When the reaction O-H* + RuO4 → O-RuO3(OH)* on OH-covered m-HfO2(-111) (terminal hydroxyls: 2.3 nm⁻², bridging hydroxyls: 2.3 nm⁻²) (1.31 nm² surface unit cell, gas-phase pressure of 10 Pa) is calculated with transition-state theory on rev-vdW-DF2//r2SCAN+rVV10 (remark: this method missed its lab check on sticking probabilities; a lower path may exist; the adsorbed and transition states count from slightly different forms of the surface; the reference surface relaxed to a lower form; the surface rearranged as it relaxed), the Arrhenius parameter E_a for the rate constant from the adsorbed state at 250 °C is 1.01 eV, the log10 k_fwd (k_fwd in s⁻¹, adsorbed reactant) at 250 °C is 3.4 and the log10 of the forward turnover frequency in s⁻¹ at 250 °C, neglecting the reverse reaction is -0.8.
When the reaction [C6H6N]* + AlCl3 → Cl* + [C6H6N]AlCl2 at a full inhibitor layer of aniline (bound by aniline → C6H6N* + ½ H2; 5.4 per nm²), less one molecule per cell, on Cu (111), bare (1.48 nm² surface unit cell, gas-phase pressure of 10 Pa) is calculated with transition-state theory on rev-vdW-DF2//r2SCAN+rVV10 (remark: not checked against measurements; a lower path may exist; with estimated vibrations), the Arrhenius parameter E_a for the rate constant from the adsorbed state at 250 °C is 1.21 eV, the log10 k_fwd (k_fwd in s⁻¹, adsorbed reactant) at 250 °C is 1.4 and the log10 of the fraction of impinging molecules that react at 250 °C is -7.4.
We ran transition-state theory on r2SCAN+rVV10 on the reaction Mn(iPr-amd)2 → Mn(iPr-amd)* + iPr-amd* (Mn(iPr-amd)2 = bis(N,N'-diisopropylacetamidinato)manganese) on bare TiN(100) (1.78 nm² cell, gas at 10 Pa) (remark: this method missed its lab check on sticking probabilities; from a constrained structure, not a true saddle; with estimated vibrations) and found that its Arrhenius parameter E_a for the rate constant from the adsorbed state at 250 °C is 1.15 eV, its log10 of the forward prefactor in s⁻¹ at 250 °C, with the adsorbed state as the initial state is 14.9, its log10 k_fwd (k_fwd in s⁻¹, adsorbed reactant) at 250 °C is 3.9, its log10 of the reverse rate constant in s⁻¹ at 250 °C is 2.4 and its log10 of the forward turnover frequency in s⁻¹ at 250 °C, neglecting the reverse reaction is 3.7.
We ran transition-state theory on rev-vdW-DF2//r2SCAN+rVV10 on the reaction Hf(NEtMe)4 → C12H31HfN4* + H* (by C-H scission; Hf(NEtMe)4 = tetrakis(ethylmethylamido)hafnium) on 1 ML H(fcc)/Ru(0001) (1.01 nm² surface unit cell, gas-phase pressure of 10 Pa) (remark: this method missed its lab check on sticking probabilities; another reaction may be faster; crowded by its periodic images) and found that its Arrhenius parameter E_a for the rate constant from the adsorbed state at 250 °C is 1.02 eV, its log10 k_fwd (k_fwd in s⁻¹, adsorbed reactant) at 250 °C is 2.6, its log10 of the reverse rate constant in s⁻¹ at 250 °C is 7.8 and its log10 of the fraction of impinging molecules that react at 250 °C is -7.3.